[DFT-r2SCAN] Hf₃Co₂In₃ (space group P-62m, No. 189) (remark: metallic, and in good metals electrons carry most of the heat): B/G = 1.77, longitudinal sound velocity v_L = 4.39 km/s, transverse wave speed c_T = 2.49 km/s, average elastic wave velocity v_m = 2.77 km/s, Debye temperature θ_D = 312 K, glass limit of κ_lat = 0.74 W/mK
[DFT-r2SCAN] TiMnC (space group P-62m) (remark: metallic, and in good metals electrons carry most of the heat): B/G = 1.40, longitudinal sound velocity v_L = 9.37 km/s, transverse wave speed c_T = 5.66 km/s, average elastic wave velocity v_m = 6.26 km/s, Debye temperature θ_D = 878 K, glass limit of κ_lat = 2.6 W/mK
[r²SCAN+U] LaCoF₇ (space group P2₁/c, No. 14): B/G = 1.82, longitudinal sound velocity v_L = 4.16 km/s, transverse wave speed c_T = 2.34 km/s, average elastic wave velocity v_m = 2.60 km/s, Debye temperature θ_D = 320 K, glass limit of κ_lat = 0.84 W/mK
[r²SCAN+rVV10] C9H6N3O7Tb (space group P-1): B/G = 2.11, longitudinal sound velocity v_L = 4.36 km/s, transverse wave speed c_T = 2.35 km/s, average elastic wave velocity v_m = 2.62 km/s, Debye temperature θ_D = 361 K, glass limit of κ_lat = 1.1 W/mK
[DFT-r2SCAN] SrNi₆Ga₄ (space group P-6m2, No. 187) (remark: metallic, and in good metals electrons carry most of the heat): B/G = 2.69, longitudinal sound velocity v_L = 5.03 km/s, transverse wave speed c_T = 2.51 km/s, average elastic wave velocity v_m = 2.81 km/s, Debye temperature θ_D = 347 K, glass limit of κ_lat = 0.96 W/mK
[DFT-r2SCAN] Sc2ZrRh3Si3 (space group Amm2) (remark: metallic, and in good metals electrons carry most of the heat): B/G = 1.94, longitudinal sound velocity v_L = 6.61 km/s, transverse wave speed c_T = 3.65 km/s, average elastic wave velocity v_m = 4.07 km/s, Debye temperature θ_D = 483 K, glass limit of κ_lat = 1.2 W/mK
[DFT-r2SCAN] Zr₂Pd₄Pt (space group C2/m, No. 12) (remark: metallic, and in good metals electrons carry most of the heat): B/G = 2.74, longitudinal sound velocity v_L = 4.82 km/s, transverse wave speed c_T = 2.39 km/s, average elastic wave velocity v_m = 2.68 km/s, Debye temperature θ_D = 313 K, glass limit of κ_lat = 0.82 W/mK
[DFT-r2SCAN] Y₂Ga₂GeSi (space group Amm2, No. 38) (remark: metallic, and in good metals electrons carry most of the heat): B/G = 1.73, longitudinal sound velocity v_L = 5.04 km/s, transverse wave speed c_T = 2.88 km/s, average elastic wave velocity v_m = 3.20 km/s, Debye temperature θ_D = 351 K, glass limit of κ_lat = 0.81 W/mK
[DFT-r2SCAN] La₄IrPt₂ (space group C2/m, No. 12) (remark: metallic, and in good metals electrons carry most of the heat): B/G = 2.72, longitudinal sound velocity v_L = 2.61 km/s, transverse wave speed c_T = 1.30 km/s, average elastic wave velocity v_m = 1.45 km/s, Debye temperature θ_D = 139 K, glass limit of κ_lat = 0.30 W/mK
[r²SCAN+U] Fe₃Sb(PO₄)₄ (space group Pm, No. 6): B/G = 1.17, longitudinal sound velocity v_L = 5.08 km/s, transverse wave speed c_T = 3.21 km/s, average elastic wave velocity v_m = 3.54 km/s, Debye temperature θ_D = 459 K, glass limit of κ_lat = 1.2 W/mK
[DFT-r2SCAN] Nb3VC2P2 (space group P3m1) (remark: metallic, and in good metals electrons carry most of the heat): B/G = 1.56, longitudinal sound velocity v_L = 8.06 km/s, transverse wave speed c_T = 4.74 km/s, average elastic wave velocity v_m = 5.25 km/s, Debye temperature θ_D = 665 K, glass limit of κ_lat = 1.8 W/mK
[DFT-r2SCAN] Y₃Mg₃Cu₂Ag (space group P-62m, No. 189) (remark: metallic, and in good metals electrons carry most of the heat): B/G = 2.96, longitudinal sound velocity v_L = 4.34 km/s, transverse wave speed c_T = 2.10 km/s, average elastic wave velocity v_m = 2.36 km/s, Debye temperature θ_D = 250 K, glass limit of κ_lat = 0.60 W/mK
[r²SCAN+U] Mg2MnF6 (space group P42/mnm): B/G = 2.31, longitudinal sound velocity v_L = 6.81 km/s, transverse wave speed c_T = 3.57 km/s, average elastic wave velocity v_m = 3.99 km/s, Debye temperature θ_D = 525 K, glass limit of κ_lat = 1.5 W/mK
[DFT-r2SCAN] TaRh₂Pt (space group P4/mmm, No. 123) (remark: metallic, and in good metals electrons carry most of the heat): B/G = 1.92, longitudinal sound velocity v_L = 5.48 km/s, transverse wave speed c_T = 3.03 km/s, average elastic wave velocity v_m = 3.38 km/s, Debye temperature θ_D = 410 K, glass limit of κ_lat = 1.1 W/mK
[DFT-r2SCAN] Ti₂FeRhSb₂ (space group R3m, No. 160) (remark: metallic, and in good metals electrons carry most of the heat): B/G = 2.02, longitudinal sound velocity v_L = 5.25 km/s, transverse wave speed c_T = 2.87 km/s, average elastic wave velocity v_m = 3.20 km/s, Debye temperature θ_D = 361 K, glass limit of κ_lat = 0.88 W/mK
[r²SCAN+rVV10] InSeS (space group P2₁/c, No. 14): B/G = 1.95, longitudinal sound velocity v_L = 3.53 km/s, transverse wave speed c_T = 1.94 km/s, average elastic wave velocity v_m = 2.17 km/s, Debye temperature θ_D = 218 K, glass limit of κ_lat = 0.47 W/mK
[DFT-r2SCAN] Ca₂Rh₂GeSi (space group P4mm, No. 99) (remark: metallic, and in good metals electrons carry most of the heat): B/G = 1.51, longitudinal sound velocity v_L = 5.11 km/s, transverse wave speed c_T = 3.03 km/s, average elastic wave velocity v_m = 3.36 km/s, Debye temperature θ_D = 369 K, glass limit of κ_lat = 0.85 W/mK
[r²SCAN+rVV10] C₈H₁₂Cl₂CuN₆ (space group P2₁/c, No. 14): B/G = 2.15, longitudinal sound velocity v_L = 3.82 km/s, transverse wave speed c_T = 2.05 km/s, average elastic wave velocity v_m = 2.29 km/s, Debye temperature θ_D = 310 K, glass limit of κ_lat = 0.92 W/mK
[DFT-r2SCAN] K₂Ce(PO₄)₂ (space group P2₁/c, No. 14): B/G = 1.57, longitudinal sound velocity v_L = 5.24 km/s, transverse wave speed c_T = 3.07 km/s, average elastic wave velocity v_m = 3.41 km/s, Debye temperature θ_D = 424 K, glass limit of κ_lat = 1.1 W/mK
[r²SCAN+rVV10] Ba₄BiI₅ (space group Immm, No. 71): B/G = 1.95, longitudinal sound velocity v_L = 2.60 km/s, transverse wave speed c_T = 1.44 km/s, average elastic wave velocity v_m = 1.60 km/s, Debye temperature θ_D = 131 K, glass limit of κ_lat = 0.23 W/mK
[DFT-r2SCAN] Sc₄PtAu₂Zn (space group R-3m, No. 166) (remark: metallic, and in good metals electrons carry most of the heat): B/G = 2.68, longitudinal sound velocity v_L = 4.26 km/s, transverse wave speed c_T = 2.13 km/s, average elastic wave velocity v_m = 2.39 km/s, Debye temperature θ_D = 267 K, glass limit of κ_lat = 0.67 W/mK
[DFT-r2SCAN] Mg₂Rh₃Ga (space group Cmmm, No. 65) (remark: metallic, and in good metals electrons carry most of the heat): B/G = 1.85, longitudinal sound velocity v_L = 5.60 km/s, transverse wave speed c_T = 3.14 km/s, average elastic wave velocity v_m = 3.49 km/s, Debye temperature θ_D = 429 K, glass limit of κ_lat = 1.1 W/mK
[r²SCAN+rVV10] rubidium tetrathiotungstate (Rb₂WS₄) (space group Pnma, No. 62): B/G = 1.77, longitudinal sound velocity v_L = 2.93 km/s, transverse wave speed c_T = 1.66 km/s, average elastic wave velocity v_m = 1.85 km/s, Debye temperature θ_D = 178 K, glass limit of κ_lat = 0.36 W/mK
[DFT-r2SCAN] FePdP₆ (space group C2/m, No. 12) (remark: metallic, and in good metals electrons carry most of the heat): B/G = 1.36, longitudinal sound velocity v_L = 7.90 km/s, transverse wave speed c_T = 4.81 km/s, average elastic wave velocity v_m = 5.31 km/s, Debye temperature θ_D = 635 K, glass limit of κ_lat = 1.6 W/mK
[r²SCAN+U] NiFeO₃ (space group R3, No. 146): B/G = 2.05, longitudinal sound velocity v_L = 7.46 km/s, transverse wave speed c_T = 4.06 km/s, average elastic wave velocity v_m = 4.53 km/s, Debye temperature θ_D = 632 K, glass limit of κ_lat = 1.9 W/mK
[DFT-r2SCAN] YSc₃Zn₈ (space group P3m1, No. 156) (remark: metallic, and in good metals electrons carry most of the heat): B/G = 1.66, longitudinal sound velocity v_L = 5.09 km/s, transverse wave speed c_T = 2.94 km/s, average elastic wave velocity v_m = 3.26 km/s, Debye temperature θ_D = 377 K, glass limit of κ_lat = 0.92 W/mK
[DFT-r2SCAN] Ba₂OF₂ (space group P4₂/mcm, No. 132): B/G = 2.55, longitudinal sound velocity v_L = 3.35 km/s, transverse wave speed c_T = 1.70 km/s, average elastic wave velocity v_m = 1.91 km/s, Debye temperature θ_D = 195 K, glass limit of κ_lat = 0.44 W/mK
[DFT-r2SCAN] Sc3NiIn (space group P63/mmc) (remark: metallic, and in good metals electrons carry most of the heat): B/G = 1.72, longitudinal sound velocity v_L = 5.19 km/s, transverse wave speed c_T = 2.97 km/s, average elastic wave velocity v_m = 3.30 km/s, Debye temperature θ_D = 355 K, glass limit of κ_lat = 0.81 W/mK
[DFT-r2SCAN] Ni₆Ge₂P (space group P-62m, No. 189) (remark: metallic, and in good metals electrons carry most of the heat): B/G = 2.97, longitudinal sound velocity v_L = 5.77 km/s, transverse wave speed c_T = 2.78 km/s, average elastic wave velocity v_m = 3.12 km/s, Debye temperature θ_D = 413 K, glass limit of κ_lat = 1.2 W/mK
[DFT-r2SCAN] Au6Zn8Sn (space group R-3) (remark: metallic, and in good metals electrons carry most of the heat): B/G = 4.38, longitudinal sound velocity v_L = 3.47 km/s, transverse wave speed c_T = 1.45 km/s, average elastic wave velocity v_m = 1.64 km/s, Debye temperature θ_D = 187 K, glass limit of κ_lat = 0.52 W/mK
[DFT-r2SCAN] Sc₃Zr₂Sb₃ (space group P6₃/mcm, No. 193) (remark: metallic, and in good metals electrons carry most of the heat): B/G = 1.86, longitudinal sound velocity v_L = 5.09 km/s, transverse wave speed c_T = 2.85 km/s, average elastic wave velocity v_m = 3.17 km/s, Debye temperature θ_D = 333 K, glass limit of κ_lat = 0.74 W/mK
[DFT-r2SCAN] Y₃CoIn (space group P-1, No. 2) (remark: metallic, and in good metals electrons carry most of the heat): B/G = 2.04, longitudinal sound velocity v_L = 4.00 km/s, transverse wave speed c_T = 2.18 km/s, average elastic wave velocity v_m = 2.43 km/s, Debye temperature θ_D = 244 K, glass limit of κ_lat = 0.53 W/mK